Calculated properties

According to DFT-PBEsol, diffusion of the interstitial N along the coincidence interface of C54 TiSi2(001) with Ti-terminated TiN(111) (surface meshes matched 7:19, azimuthal rotation 4.2°, epitaxial strains in TiN of -3.1% and -3.6%, Miller indices for a < b < c) (remark: the same calculation in r2SCAN missed its lab check; an idealized interface; not relaxed in its magnetic state; the interface was relaxed in a higher electronic state) has an E$_{segr}$ vs the same defect in bulk TiSi$_2$ (<0 = bound) of -2.45 eV.
At the PBEsol on HSE06 geometries level, the (Hf$_{\mathrm{In}}$ + Li$_{\mathrm{Zn}}$) complex in InGaZnO$_4$ (space group P2/m) (Ga and Zn ordered in rows, charge +1, spin 1/2, on the In site with 6 O at a mean 2.19 Å, about C1 symmetry, nucleus: Li with 5 O at 1.93 to 2.23 Å, part of the defect, 2.14 Å from the atom with the most spin) shows a ⁷Li Fermi contact coupling A$_{iso}$ of -1.36 MHz, a lithium-7 axial hyperfine parameter (A∥ − a$_{iso}$)/2 of 1.11 MHz, a nuclear quadrupole coupling constant of lithium-7 of -0.07 MHz and a spin-up minus spin-down electron count in the atom's Voronoi cell of -0.002 electrons.
At the hybrid DFT (HSE06) level, interstitial O near the interfaces of the Hf$_{0.5}$Zr$_{0.5}$O$_2$/SiO$_2$/Si(001) structure (4.6 Å into the amorphous Hf0.5Zr0.5O2 from interface 3, the second interface of SiO2 with Hf0.5Zr0.5O2, bonded to 1 Hf + 2 Zr at charge -2) (remark: one site in one model) shows a net spin magnetic moment in charge state -2 of 0.00 μB, a distance from the O atom to its nearest bonded neighbor, Zr, in the -2 charge state of 2.070 Å and a Q(O) from IAO analysis, charge state -2 of -0.79 e.
According to binary-encounter-Bethe (BEB) theory on G0W0 levels//ωB97X-D3(BJ), gaseous As(OMe)2 (name: dimethoxoarsenic) (remark: not checked against measurements) has a σ$_{ion}$ (total, electron impact, 70 eV) of 13.3 Å², a σ$_{ion}$ (total, electron impact, 100 eV) of 13.1 Å², a σ$_{ion}$ (total, electron impact, 200 eV) of 10.5 Å², a σ$_{ion}$ (total, electron impact, 500 eV) of 6.25 Å² and a σ$_{ion}$ (total, electron impact, 1000 eV) of 3.80 Å².
At the rev-vdW-DF2//r2SCAN+rVV10 level, the reaction SiH3CH3(g) → SiH2CH3* + H* (dissociative adsorption) at the two atoms of one dimer (bare Ge and bare Ge) on clean Ge(001)-2x1 with its in-plane lattice constant changed by −1.5% (surface supercell of 2.48 nm²) (remark: r2SCAN+rVV10 missed its lab check on barriers) shows a ΔE‡ (from the adsorbed state) of 0.76 eV, a ΔE$_{TS}$ with reactants at infinite separation as reference of 0.35 eV, a reverse activation energy of 1.55 eV and an overall reaction barrier, maximum energy rise from any state to a subsequent state of 0.76 eV.
At the rev-vdW-DF2 level, the reaction Pt(CH3)3(Cp)* + H* → Pt(CH3)3* + CpH* on Pt(111) (remark: this method puts whole depositions too far uphill) shows a reaction energy with each species adsorbed separately of -2.26 eV.
According to DFT (r2SCAN), Mg on Hf's site near the interface of monoclinic HfO2(001) on amorphous SiO2 (1.2 Å into the monoclinic HfO2 from interface 2, at a site bonded to 7 O, Fermi level at the VBM of monoclinic HfO2, against hcp Mg and hcp Hf) (remark: one site in one model; not checked against measurements) has a formation energy, charge state 0 of 7.33 eV, a formation energy, charge state -1 of 8.05 eV and a formation energy, charge state -2 of 9.17 eV.
According to rev-vdW-DF2//r2SCAN+rVV10, the reaction NMe2* → MeN=CH2* + H* (ligand's decomposition on a metal; following HNMe2 → NMe2* + H) on bare Co(0001) (0.84 nm² cell) has an activation barrier of 0.74 eV and a reverse activation energy of 0.70 eV.
At the PW6B95-D3(BJ)//ωB97X-D3(BJ) level, the gas-phase ligand exchange SnH2(CH3)2 + AlH3 → SnH3(CH3) + AlH2(CH3) (remark: not checked against measurements) shows a ΔH‡ (298 K, singlet path, vs. separated reactants) of 23.3 kJ/mol.
According to optB88-vdW//rev-vdW-DF2, the WO$_2$Cl$_2$/CH$_3$CH(CH$_3$)OH process for W, WO$_2$Cl$_2$(g) + 3 CH$_3$CH(CH$_3$)OH(g) → W(s) + 3 CH$_3$C(CH$_3$)O(g) + 2 HCl(g) + 2 H$_2$O(g) (remark: this method missed its lab check, putting depositions too far uphill) has an electronic energy of reaction of 3.22 eV, a free energy of reaction, ΔG$_r$, at 200 °C and a partial pressure of 1 bar for each gas of 0.62 eV, a free energy of reaction, ΔG$_r$, at 300 °C and a partial pressure of 1 bar for each gas of 0.15 eV and a free energy of reaction, ΔG$_r$, at 400 °C and a partial pressure of 1 bar for each gas of -0.32 eV.
According to DFT (r2SCAN), an O atom (bonded to 3 In and 1 Ga; 3.09 Å from the defect) at an O vacancy holding one H (charge +1; as H on metal; the missing O was bonded to 1 In and 2 Zn; nearest metals Zn at 1.9 Å, In at 1.9 Å, Zn at 1.9 Å, Ga at 3.5 Å and Ga at 3.7 Å) in amorphous mixed oxide of indium, gallium and zinc in the atomic proportions 1:2:1 (remark: not checked against measurements; a learned potential made the glass; includes a lasting rearrangement of the glass; without the cell's charged background, about 0.2 eV higher per unit of positive charge; with the core hole its sign may differ) has an initial-state O 1s core-level shift (CLS) from the mean O binding energy in the defect-free film of 0.41 eV and an O 1s BE shift (initial state only, same atom, defective minus pristine) of 0.21 eV.
According to rev-vdW-DF2//r2SCAN+rVV10, the reaction Y* + 3 F* + 3 CH4(g) → Y(CH3)3(g) + 3 HF(g) at the added Y atom (originally bonded to 6 F) on YF$_3$(010) with an extra YF$_3$ formula unit (cell area 1.66 nm²) (remark: r2SCAN+rVV10 missed its lab check on which materials etch) has an overall reaction energy per removed atom of 11.12 eV.
At the r2SCAN+rVV10 on r2SCAN geometries level, one impact of a neutral 25 eV Ar atom on bare amorphous Al2O3 (incident along the normal, aimed at a point 0.1 Å from the highest Al atom, on a line that passes 0.10 Å from Al 0.5 Å below the top and 1.69 Å from O at the top, slab at 0 K) (remark: not checked against measurements; one trajectory, not a mean; a learned potential made the glass) shows an E$_{final}$ − E$_{initial}$ (relaxed slab + outgoing species at rest vs. untouched slab + free projectile) of 0.43 eV.
At the optB88-vdW//rev-vdW-DF2 level, Ru(PF$_3$)$_5$* dissociation into Ru(PF$_3$)$_4$* and PF$_3$* on O-precovered Ru(0001) (5.0 O/nm²) (A = 1.59 nm²) (remark: the same calculation in rev-vdW-DF2 missed its lab check on clean surfaces' barriers; the barrier may be too high, as the path starts above the reactants' lowest state; further bonds break past the saddle) shows an activation energy (E$_a$) relative to the adsorbed reactant state of 1.56 eV and a transition-state energy referenced to the vapor-phase reactant of 0.64 eV.
According to ωB97M-V//ωB97X-D3(BJ), the gas-phase dissociation BMe2(SiMe3)⁺ → BMe2⁺ + SiMe3 (remark: not checked against measurements) has a dissociation energy at 0 K of 1.65 eV.
At the r2SCAN+rVV10 level, fluorinated MgO(111) with 13.1 bridging F per nm² and 8.7 adsorbed HF per nm² (cell area 0.92 nm²) (remark: a rebuilt layer, which a real surface needn't reach; from a provisional projection) shows an average ICOHP of intact back bonds to F and O before modification, for surface Mg that bonds to 1 added F of -1.35 eV and a mean ICOHP of the retained back-bonds between surface Mg bound to 1 newly introduced F and its F and O neighbours, following modification of -1.36 eV.
According to DFT (r2SCAN), HfN (space group Fm-3m) (remark: not checked against measurements) has a bulk ballistic conductance per unit area along [111] at 300 K of 1.19 ×10¹⁵ S/m².
At the HSE06 on r2SCAN geometries level, a Zn atom (bonded to 5 O; 3.43 Å from the defect) at an O vacancy (charge +2; the missing O was bonded to 2 Ga and 1 Zn; nearest metals Ga at 1.9 Å, Zn at 2.6 Å, Ga at 2.6 Å, Ga at 3.3 Å and Zn at 3.4 Å) in amorphous In-Ga-Zn oxide (In:Ga:Zn = 1:3:2) (remark: such values missed their lab check; a learned potential made the glass) shows a C_Q(⁶⁷Zn) of -35.0 MHz.
According to r2SCAN ΔSCF on r2SCAN+rVV10 geometries, a surface Hf atom (bonded to H and 6 O; 1.6 Å below the adsorbate-free surface's top heavy atom; one of 2 alike) beside the adsorbed product of the step O-H* + SiH3(NSi2H6) → O-SiH3* + disilazane on hydroxylated monoclinic HfO2(-111), with 2.3 terminal OH and 2.3 bridging OH per nm² (coverage 0.76 per nm²) (remark: its lab check passed, but had no case like this; the product may have lower forms; less sure for a transition metal in a compound) has a Hf 4f7/2 BE shift from the substrate signal of -0.06 eV, a Hf 4f7/2 CLS in the initial-state approximation, relative to the substrate peak of -0.15 eV and a Hf 4f7/2 final-state shift vs. the substrate line of 0.09 eV.
According to ωB97M-V/SMD//B3LYP-D4, the aqueous cleavage of the Si-O bond of Si(CH3)2(OH)-OSi(OH)3 (a cluster model of a low-k organosilicate) by H3PO4 with H3O⁺ (3 further explicit waters, etchant at 1 mol/L, its parts already together, associative path) (remark: this method missed its lab check) has an electronic energy ΔE of the prereaction complex referenced to the free reactants of -67.8 kJ/mol, an electronic energy of the first transition state (Si-O bond formation) relative to the separated reactants of -21.2 kJ/mol, an electronic energy of the adduct intermediate relative to the separated reactants of -29.4 kJ/mol, an E$_{elec}$ of transition state TS2 (Si–O cleavage with 2-fold H transfer) relative to the sum of the isolated reactant energies of 28.2 kJ/mol and an electronic energy ΔE of the product complex referenced to the free reactants of -55.8 kJ/mol.
According to LC-ωPBE-D3(BJ)/SMD//B3LYP-D4, the aqueous cleavage of the Si-C bond of SiF3-C≡CH (a cluster model of a low-k film, as made or after a plasma) by acid hydrolysis with H3O⁺ (3 further explicit waters, etchant at 1 mol/L, associative path) (remark: this method missed its lab check; probably too high, as the hydronium must stay beside the bond) has a G(reactant complex) − G(separated reactants) at 25 °C of 35.1 kJ/mol, a Gibbs free energy of the first transition state (Si-O bond formation and 2 H transfers) relative to the separated reactants at 25 °C of 80.4 kJ/mol, a free energy ΔG of the reaction intermediate referenced to infinitely separated reactants (adduct, 25 °C) of 49.1 kJ/mol, a Gibbs energy at 25 °C of the second transition state, where the Si–C bond is cleaved and hydrogen is transferred, referenced to infinitely separated reactants of 127.2 kJ/mol and a G$_{rel}$ of the product complex (25 °C, reference: infinitely separated reactants) of -23.0 kJ/mol.
At the rev-vdW-DF2 level, Si$_3$H$_8$(ads) → SiH$_3$SiHSiH$_3$(ads) + H(ads) on Mo$_3$Si(110) (Si termination, Br precoverage 7.4 nm⁻²) (A = 1.35 nm²) (remark: this method missed its lab check on clean surfaces' barriers; the saddle has no imaginary mode on a rigid slab) shows a transition-state energy referenced to the vapor-phase reactant of 0.58 eV.
According to HSE06 ΔSCF on r2SCAN geometries, an In atom (neighbours O at 2.07, 2.08, 2.12, 2.17 and 2.21 Å; nearest metal In at 3.12 Å; 2.23 Å from the defect) at an O vacancy (charge +2; the missing O was bonded to 3 In; nearest metals In at 2.0 Å, In at 2.1 Å, In at 2.2 Å, In at 3.4 Å and In at 3.6 Å) in non-crystalline In$_2$O$_3$ (remark: not checked against measurements; a learned potential made the glass; without the cell's charged background, about 0.2 eV higher per unit of positive charge) has an In 3d chemical shift in binding energy, referenced to the average of all In sites in the defect-free film of 0.08 eV.
At the PBEsol ΔSCF on HSE06 geometries level, an O atom (bonded to 2 Si at 1.68 to 1.69 Å and 1 Hf at 2.72 Å; 4.3 Å from the defect's centre; 0.4 Å into the amorphous HfO2 from the interface) at a Si dangling bond (backed by three Si) with N in place of the Si (charge 0; 1.0 Å into the Si from the interface) in a stack of HfO$_2$/Si(001) (remark: atoms' shifts narrowly missed their lab check; one small model of the interface) shows an O 1s binding energy shift with respect to the same atom without the defect of 0.01 eV, a ΔE$_B$^initial(O 1s) vs. the same atom without the defect of 0.03 eV and an O 1s ΔBE, final-state part (with defect minus without, same atom) of -0.02 eV.